DFT results

Q: What does LAK on r2SCAN geometries give for Si3Ge (space group P-4m2) with 12.5% of the Ge atoms replaced by B (1.5×10²¹ cm⁻³) (ordered alloy, periodic array of neutral dopants, at the undoped r2SCAN lattice, no spin-orbit coupling) (remark: the same calculation in HSE06 missed its lab check)?
A: The hole optical effective mass is 0.393 m₀ and the bare plasma energy is 2.30 eV.

Q: What does r2SCAN ΔSCF on r2SCAN+rVV10 geometries give for an O atom (in O2; bonded to O, and to C of the surface) of reacted O3 (split into CH3O (with CH3 from the slab, with no bond to the surface) and O2 (on C and Si)) on amorphous SiO2 with 4.1 Si-CH3 groups/nm² (coverage 0.69 per nm²) (remark: its lab check passed, but had no case like this; one small patch, and a learned potential made the glass; other products may be lower; less sure, as electrons probably drifted into a level that the hole pulls down)?
A: The O 1s binding energy (referenced to the vacuum level of the adsorbate-free surface, calibrated to one measured line) is 538.68 eV, the O 1s binding energy shift relative to the substrate peak is 1.34 eV and the screening component of the substrate-referenced oxygen 1s binding-energy shift is -0.22 eV.

Q: What does r²SCAN give for a Zn atom (bonded to 4 O and 1 H; to 4 O without the defect; 1.99 Å from the defect) at interstitial H (charge -1; as H on metal; nearest metals In at 1.8 Å, Zn at 2.0 Å, Ga at 2.9 Å, Ga at 3.0 Å and Ga at 3.2 Å) in non-crystalline InGaZnO4 (remark: not checked against measurements; a learned potential made the glass; usually not the lowest form at this charge; includes a lasting rearrangement of the glass; without the cell's charged background, about 0.2 eV higher per unit of positive charge; with the core hole its sign may differ)?
A: The initial-state Zn 1s binding energy relative to the average for zinc in the defect-free film is -0.23 eV and the Zn 1s binding energy shift in the initial-state approximation, relative to the same atom without the defect is 0.06 eV.

Q: What does transition-state theory on rev-vdW-DF2//r2SCAN+rVV10 give for bis(ethylcyclopentadienyl)ruthenium adsorbed on a full inhibitor layer of butylphosphonic acid (bound by BuPO3H2 → PC4H10O3* + ½ H2; 5.7 per nm²), less one molecule per cell, on bare Ru(0001) (1.57 nm² cell, gas at 10 Pa) (remark: not checked against measurements; the reference layer relaxed to a lower form; with estimated vibrations)?
A: The log10 of the fractional coverage of physisorbed or chemisorbed intact molecules in equilibrium with the gas at 250 °C, not counting reactions is -8.7.

Task: estimate the RPBE on rescaled r2SCAN geometries result for a freestanding NW (wire axis ∥ [100], D = 0.42 nm) of cobalt disilicide (CoSi2) (space group Fm-3m) (6 atoms per repeat, as Co2Si4) (remark: this method missed its lab check on elements' work functions).
Answer: work function Φ 4.28 eV

Task: estimate the PBE0-D3(BJ) result for the gas-phase reaction Zn(OiPr)2 + H2S → Zn(OiPr)(SH) + iPrOH (remark: not checked against measurements).
Answer: reaction enthalpy at 298 K -60.4 kJ/mol and entropy change of the reaction at 298 K and 1 bar 37 J/(mol K)

Task: estimate the ωB97X-D3(BJ) result for gaseous ZnFI (name: fluoroiodozinc).
Answer: zero-point energy 0.073 eV

Q: What does PBE0-D3(BJ)//ωB97X-D3(BJ) give for the MnCl2 + O⁺ + 2e⁻ channel in the electron ionization of gas-phase MnOCl2 (remark: not checked against measurements; the double hybrid and the other functionals disagree)?
A: The reaction threshold energy from thermochemistry at 0 K is 16.12 eV.

Task: estimate the DD-r2SCAN result for manganese substituting for germanium (Mn(Ge)) in rutile germanium dioxide (in its lowest form at each charge) (remark: the supercell may bias an open shell's anisotropy; not checked against measurements).
Answer: lowest eigenvalue of the elastic dipole tensor in charge state -1, with the Fermi level at the VBM (positive for lattice expansion) 4.0 eV, middle principal elastic dipole moment at charge -1, Fermi level at VBM (sign convention: positive expands the crystal) 6.8 eV and largest principal elastic dipole component, q = -1, Fermi level referenced to and set at the VBM (positive sign for lattice dilation) 16.6 eV

Task: estimate the ωB97M-V//r2SCAN+rVV10 result for SiMe2Cl2 adsorbed on hydroxylated monoclinic HfO2(-111), with 2.3 terminal OH and 2.3 bridging OH per nm² (coverage 0.76 per nm², intact) (remark: not checked against measurements; partly dissociated, with a bond stretched by over 18%; at best metastable, as a reacted form is lower in r2SCAN+rVV10).
Answer: E_ads (negative for stable adsorption) -1.31 eV

Task: estimate the B2GP-PLYP-D3(BJ)//ωB97X-D3(BJ) result for the gas-phase dissociation W(NtBu)2(NMe2) → W(NtBu)(NMe2) + NtBu (remark: not checked against measurements; a ground state's spin is unsure).
Answer: energy required to break the bond at T = 0 K 6.22 eV

Q: What does HSE06 give for silicon substituting for molybdenum (Si(Mo)) in 3R-molybdenum disulfide (space group R3m) (with the pure elements as reservoirs) (remark: a hybrid suits this metal reservoir poorly; not checked against measurements)?
A: The defect formation energy E^f for a mid-gap Fermi level is 3.86 eV, the stable charge state q at midgap E_F is -2 e, the E_f(q = 0, E_F = E_VBM) is 4.39 eV, the E_f(q = -1, E_F = E_VBM) is 4.60 eV and the E_f(q = -2, E_F = E_VBM) is 5.20 eV.

Q: What does r²SCAN give for an In atom (bonded to 5 O; 4.00 Å from the defect) at an O vacancy (charge 0; the missing O was bonded to 1 In, 1 Ga and 2 Zn; nearest metals Ga at 1.7 Å, Zn at 1.9 Å, Zn at 2.0 Å, In at 2.9 Å and Ga at 3.2 Å) in amorphous indium gallium zinc oxide with an atomic ratio of In:Ga:Zn = 4:2:3 (remark: such values missed their lab check, which had only other elements; a learned potential made the glass)?
A: The indium-115 quadrupolar coupling C_Q is -191 MHz and the quadrupolar asymmetry parameter η_Q is 0.33.

Task: estimate the r2SCAN+rVV10 result for perovskite-phase SrZrO3 ((111) film at 0% biaxial strain, space group Pnma, pseudocubic axes a ≤ b ≤ c) (remark: this method missed its lab check; r2SCAN+rVV10 missed a lab check of how strain shifts anatase's soft mode).
Answer: soft-mode frequency along the a axis 117 1/cm, soft-mode frequency (E ∥ b) 145 1/cm, soft TO mode frequency for E ∥ c 145 1/cm, relative contribution of the soft mode to the lattice dielectric constant along a 0.26, ratio of the soft-mode dielectric strength to the ionic permittivity along b 0.16 and relative weight of the soft mode in the phonon part of the permittivity (E ∥ c) 0.16

Task: estimate the r²SCAN result for an Ru atom inserted into amorphous W2N (relaxed from the largest voids, mean over sites) (remark: a learned potential made the glass).
Answer: Bader partial charge of ruthenium at the transition state of the lowest-activation-energy hop -0.06 e, V_Bader(Ru) at the lowest-barrier saddle point 16.1 Å^3, Ru magnetic moment at the saddle point of the easiest hop 0.0 μ_B and nearest-neighbour distance of Ru at the saddle point of the lowest-barrier hop 2.09 Å

Task: estimate the HSE06 at r2SCAN's lattice result for antisite nitrogen on the silicon sublattice (N(Si)) in beta-silicon nitride (space group P63/m) (charge 0, C1 symmetry) (remark: further local modes may be missing).
Answer: mean N–N distance (defect N to 3 neighbours) 1.431 Å

Q: What does r2SCAN+rVV10 give for the band of the scissor of SiH2 bonded to C and Si (one mode per cell) at the reacting site after the step SiH3CH3(g) → SiH2CH3* + H* (at an adatom and the nearest rest atom (bare Si and bare Si)) on clean Si(111)-2×2 with adatoms (1.5 nm² cell) (remark: not checked against measurements; this method's intensities are noisy on Si and Ge, and weak ones by twofold or more; the product may have lower forms)?
A: The infrared intensity I_⊥ (per cell, field perpendicular to the surface plane) is 3.0 km/mol.

Q: What does r2SCAN+rVV10 give for a free-standing (001) film of 2 cation layers cut from monoclinic (P21/c) Hf0.5Zr0.5O2 (Hf and Zr in alternate planes, with 2 H2O taken up on each face per 27 Å² cell) (remark: not checked against measurements; sensitive to the arrangement of H)?
A: The cation interlayer relaxation Δd_1,2 vs. bulk (counted from the higher-E_vac surface) is 1.4 %.

Task: estimate the PBEsol result for Pca2_1 HfO2:(La,Ti) with 12.5% La and 6.25% Ti on the cation sublattice and 3.12% charge-compensating V_O on the O sublattice (stress-free, one quasi-random Hf26La4Ti2O62 cell, uniform polarization reversal with the polar and spacer layers swapping roles) (remark: not checked against measurements; the polar phase is strongly distorted; probably an upper bound).
Answer: ferroelectric switching barrier 25.5 meV per formula unit

Q: What does r2SCAN+rVV10//rev-vdW-DF2 give for the reaction NiCp(NO)(g) + 2/3 Si3H8(g) → NiSi2(s) + 2 C2H2(g) + CO(g) + 5/3 H2(g) + NH3(g) (remark: this method missed its lab check, putting depositions too far uphill)?
A: The reaction energy without zero-point or thermal corrections is 0.94 eV, the reaction free energy at 200 °C with each gas at 1 bar is -1.80 eV, the reaction free energy at 300 °C with each gas at 1 bar is -2.34 eV and the reaction free energy at 400 °C with each gas at 1 bar is -2.88 eV.

Q: What does LC-ωPBE-D3(BJ)/SMD//B3LYP-D4 give for Si-C bond breaking by HF in the water-solvated Si(CH3)2(OH)-CH3 cluster model of a low-permittivity organosilicate (3 further explicit waters, etchant at 1 mol/L, an alternative to the lowest path found, direct path with no adduct) (remark: this method missed its lab check)?
A: The effective activation Gibbs energy at 25 °C (maximum rise above the lowest preceding minimum, reactants included) is 183.5 kJ/mol.

Task: estimate the r²SCAN result for an O atom (bonded to 2 In and 2 Zn; 3.27 Å from the defect) at interstitial H (charge -1; as a hydroxyl; nearest metals In at 2.5 Å, In at 2.6 Å, Zn at 2.6 Å, Zn at 2.7 Å and In at 2.9 Å) in amorphous In-Ga-Zn oxide (In:Ga:Zn = 5:1:6) (remark: not checked against measurements; a learned potential made the glass; it may ionize in a larger cell; metals trap two of the electrons, and in HSE06 such forms are almost never as stable as charge +1; includes a lasting rearrangement of the glass; without the cell's charged background, about 0.2 eV higher per unit of positive charge; with the core hole its sign may differ).
Answer: initial-state O 1s binding energy relative to the average for oxygen in the defect-free film -0.39 eV and O 1s binding energy shift in the initial-state approximation, relative to the same atom without the defect -0.25 eV

Task: estimate the r2SCAN ΔSCF result for an O atom (of a hydroxyl; neighbours Ga at 1.87 Å (which has 5 O), In at 2.19 Å (5 O); H at 0.978 Å; 0.98 Å from the defect) at interstitial H (charge +1; as a hydroxyl; nearest metals Ga at 2.4 Å, Ga at 2.5 Å, In at 2.7 Å, Ga at 2.8 Å and Ga at 3.0 Å) in amorphous indium-gallium oxide (1:5 In:Ga) (remark: a learned potential made the glass; without the cell's charged background, about 0.2 eV higher per unit of positive charge).
Answer: O 1s binding energy relative to the average for oxygen in the defect-free film 1.34 eV

Task: estimate the r2SCAN+rVV10 result for the reaction Si2H6(g) → SiH3* + SiH3* (dissociative adsorption) at the two atoms of one dimer (bare Si and bare Si) on H-terminated Si(001)-(2×1) apart from the reaction site, with one Sn atom in the nearest equivalent top-layer site not bonded to the reaction site (2.36 nm² cell).
Answer: Si-Si distance at the transition state (a bond that the reaction forms, shorter of two) 2.56 Å, Si-Si distance at the transition state (a bond that the reaction forms, longer of two) 2.91 Å, transition-state interatomic distance of the Si–Si bond broken in the reaction 2.43 Å and lower bound on the imaginary mode frequency at the first-order saddle point 214 1/cm

Task: estimate the r²SCAN result for 3C-SiC (F-43m) with Ga on 3.7% of the C sites (1.8×10²¹ cm⁻³) (periodic array of neutral dopants, at the undoped r2SCAN lattice, no spin-orbit coupling) (remark: not checked against measurements; the valence band edge is ill-defined).
Answer: calculated mean energy of the majority-spin Ga p level in the gap (above the valence band edge) 0.83 eV, calculated bottom of the majority-spin Ga p level in the gap (above the valence band edge) -0.090 eV, calculated top of the majority-spin Ga p level in the gap (above the valence band edge) 1.44 eV, electron occupancy of the spin-up (majority) Ga p level in the gap 96 % and share on Ga of the majority-spin Ga p level in the gap 31 %

Task: estimate the HSE06-D3(BJ) on r2SCAN+rVV10 geometries result for an anti-aligned ZrS2-on-H-MoTe2 bilayer in the AbA AcB registry (sites lettered from the bottom, anions in capitals, strained to a common lattice) (remark: not checked against measurements; sensitive to the layer spacing, which this method didn't relax).
Answer: ΔE relative to AbA BaC stacking 116.86 meV per unit cell

Q: What does transition-state theory on r2SCAN+rVV10 give for RuO4 adsorbed on a full inhibitor layer of 1,3-dimethylimidazol-2-ylidene (bound by IMe → C5H7N2* + ½ H2; 3.4 per nm²), less one molecule per cell, on bare Cu(111) slab (1.48 nm² cell) (remark: not checked against measurements; the inhibitors move aside, over an unknown barrier; with estimated vibrations)?
A: The Arrhenius desorption activation energy of the intact molecule at 250 °C is 4.13 eV, the log10 of the prefactor of molecular desorption in s⁻¹ at 250 °C is 17.0, the log10 of the molecular desorption rate constant in s⁻¹ at 150 °C is -32.2, the log10 of the molecular desorption rate constant in s⁻¹ at 250 °C is -22.8 and the log10 of the molecular desorption rate constant in s⁻¹ at 350 °C is -16.4.

Q: What does rev-vdW-DF2 give for the elementary step SiH3CH3* + * → SiH2CH3* + H* on tetragonal WSi2(112) with Si termination (remark: this method missed its lab check)?
A: The energy barrier for the surface reaction from the adsorbed initial state is 0.33 eV and the energy of the activated complex relative to the reactant in the gas phase is 0.01 eV.

Task: estimate the PBEsol result for the [011]-oriented step edge on the aluminum-terminated (100) face of ruthenium aluminide (RuAl) (space group Pm-3m) (unreconstructed, one layer high, from the vicinal (6 -1 1) surface with terraces 12.6 Å wide, third lowest-energy edge termination in PBEsol at midway chemical potentials, whose least coordinated atom is Al with 7 neighbours, with 1 fewer Al atom per period than the crystal and its terraces would have) (remark: such dipoles came out smaller than the few measured ones).
Answer: electric dipole moment of one repeat length of step (positive for work function change ΔΦ < 0) -0.898 D

Task: estimate the HSE06 result for phosphorus substituting for oxygen (P(O)) in corundum (alumina) (net spin 0 μB at charge +3 and 1 μB at charge +2, in a metastable form at charge +2) (remark: it has rearranged away from the named sites; one charge is never the lowest (negative U); such energies were too low in their lab check).
Answer: vertical emission energy for radiative electron capture at charge state +3 1.51 eV, vertical optical ionization energy, electron to the conduction band, initial charge state +2 5.00 eV, E_em^vert (h⁺ capture, initial q = +2) 3.11 eV and vertical optical transition energy for hole ionization at q = +3 6.60 eV

Q: What does RPBE on rescaled r2SCAN geometries give for one O atom captured by the Mo monovacancy in trimolybdenum silicide (Mo3Si) (space group Pm-3n) (O next to 1 Si and 2 Mo, including the vacancy's formation, O taken from O2 gas, removed Mo referred to the pure element) (remark: not checked against measurements)?
A: The dissolution energy neglecting zero-point vibrations is 1.01 eV and the dissolution energy with r2SCAN zero-point correction is 1.04 eV.

Task: estimate the r2SCAN+rVV10 result for the reaction Si-Si + NH3 → Si-NH2 + H-Si of one molecule with one Si-Si bond in hydrogenated amorphous Si network (H12Si108) in which 10% of the atoms are H (at one 2.37 Å bond picked as typical, with the attacked Si bonded to 4 Si, and the leaving Si to 4 Si at angles of 90°, 96° and 116° to the bond) (remark: this method missed its lab check on reaction energies; a learned potential made the glass; other bonds change too; some cells of the glass have a lower form).
Answer: Gibbs free energy of reaction at 25 °C with each gas at 1 bar 1.24 eV, Gibbs free energy of reaction at 400 °C with each gas at 1 bar 1.89 eV and Gibbs free energy of reaction at 900 °C with each gas at 1 bar 2.71 eV